{"compound": "K3AgSe4", "space_group": "No. 71", "method": "r2SCAN+rVV10", "partial DOS of Ag 4d states at EF per eV and Ag atom": 0.29, "partial DOS of Se 4p states at EF per eV and Se atom": 0.76}
{"compound": "C36 MgNi2", "space_group": "No. 194", "method": "DFT-r2SCAN", "partial DOS of Ni 3d states at EF per eV and Ni atom": 0.89}
{"compound": "In2Ga9Sn", "space_group": "No. 123", "method": "DFT-r2SCAN", "partial DOS of In 5s states at EF per eV and In atom": 0.13, "partial DOS of In 5p states at EF per eV and In atom": 0.22, "partial DOS of Ga 4s states at EF per eV and Ga atom": 0.13, "partial DOS of Ga 4p states at EF per eV and Ga atom": 0.26, "partial DOS of Sn 5s states at EF per eV and Sn atom": 0.097, "partial DOS of Sn 5p states at EF per eV and Sn atom": 0.33}
{"compound": "Y2Co3Ru", "space_group": "No. 194", "method": "DFT-r2SCAN", "partial DOS of Y 4d states at EF per eV and Y atom": 0.32, "partial DOS of Co 3d states at EF per eV and Co atom": 0.60, "partial DOS of Ru 4d states at EF per eV and Ru atom": 0.65}
{"compound": "MgTiPtGa", "space_group": "No. 216", "method": "DFT-r2SCAN", "partial DOS of Ti 3d states at EF per eV and Ti atom": 0.98, "partial DOS of Pt 5d states at EF per eV and Pt atom": 0.34, "partial DOS of Ga 4s states at EF per eV and Ga atom": 0.059, "partial DOS of Ga 4p states at EF per eV and Ga atom": 0.32}
{"compound": "Sr2BiMgO6", "space_group": "No. 14", "method": "DFT-r2SCAN", "partial DOS of Sr 4d states at EF per eV and Sr atom": 0.058, "partial DOS of Bi 6s states at EF per eV and Bi atom": 0.005, "partial DOS of Bi 6p states at EF per eV and Bi atom": 0.009, "partial DOS of O 2p states at EF per eV and O atom": 0.95}
{"compound": "La5Ga2", "space_group": "No. 72", "method": "DFT-r2SCAN", "partial DOS of La 5d states at EF per eV and La atom": 1.04, "partial DOS of La 4f states at EF per eV and La atom": 0.11, "partial DOS of Ga 4s states at EF per eV and Ga atom": 0.024, "partial DOS of Ga 4p states at EF per eV and Ga atom": 0.36}
{"compound": "La4ZnGa2", "space_group": "No. 166", "method": "DFT-r2SCAN", "partial DOS of La 5d states at EF per eV and La atom": 1.16, "partial DOS of La 4f states at EF per eV and La atom": 0.083, "partial DOS of Zn 3d states at EF per eV and Zn atom": 0.010, "partial DOS of Ga 4s states at EF per eV and Ga atom": 0.030, "partial DOS of Ga 4p states at EF per eV and Ga atom": 0.51}
{"compound": "Pd6PtBi2", "space_group": "No. 12", "method": "DFT-r2SCAN", "partial DOS of Pd 4d states at EF per eV and Pd atom": 0.43, "partial DOS of Pt 5d states at EF per eV and Pt atom": 0.50, "partial DOS of Bi 6s states at EF per eV and Bi atom": 0.16, "partial DOS of Bi 6p states at EF per eV and Bi atom": 0.37}
{"compound": "CuZr4Te8", "space_group": "No. 216", "method": "r2SCAN+rVV10", "partial DOS of Cu 3d states at EF per eV and Cu atom": 0.039, "partial DOS of Zr 4d states at EF per eV and Zr atom": 0.84, "partial DOS of Te 5s states at EF per eV and Te atom": 0.004, "partial DOS of Te 5p states at EF per eV and Te atom": 0.10}
{"compound": "BaPd2InSn", "space_group": "P4/nmm", "method": "DFT-r2SCAN", "partial DOS of Ba 5d states at EF per eV and Ba atom": 0.68, "partial DOS of Pd 4d states at EF per eV and Pd atom": 0.26, "partial DOS of In 5s states at EF per eV and In atom": 0.046, "partial DOS of In 5p states at EF per eV and In atom": 0.89, "partial DOS of Sn 5s states at EF per eV and Sn atom": 0.054, "partial DOS of Sn 5p states at EF per eV and Sn atom": 0.77}
{"compound": "Sr2AuZn4Al3", "space_group": "No. 115", "method": "DFT-r2SCAN", "partial DOS of Sr 4d states at EF per eV and Sr atom": 0.83, "partial DOS of Au 5d states at EF per eV and Au atom": 0.10, "partial DOS of Zn 3d states at EF per eV and Zn atom": 0.013, "partial DOS of Al 3p states at EF per eV and Al atom": 0.61}
{"compound": "Mg6RuZn12", "space_group": "R-3", "method": "DFT-r2SCAN", "partial DOS of Ru 4d states at EF per eV and Ru atom": 0.63, "partial DOS of Zn 3d states at EF per eV and Zn atom": 0.005}
{"compound": "Sc3Zr13", "space_group": "No. 38", "method": "DFT-r2SCAN", "partial DOS of Sc 3d states at EF per eV and Sc atom": 0.98, "partial DOS of Zr 4d states at EF per eV and Zr atom": 1.34}
{"compound": "PtAu2Sn4", "space_group": "No. 12", "method": "DFT-r2SCAN", "partial DOS of Pt 5d states at EF per eV and Pt atom": 0.33, "partial DOS of Au 5d states at EF per eV and Au atom": 0.12, "partial DOS of Sn 5s states at EF per eV and Sn atom": 0.11, "partial DOS of Sn 5p states at EF per eV and Sn atom": 0.39}
{"compound": "ordered Rb1.5K0.5O3", "space_group": "No. 15", "method": "DFT-r2SCAN", "partial DOS of O 2p states at EF per eV and O atom": 0.88}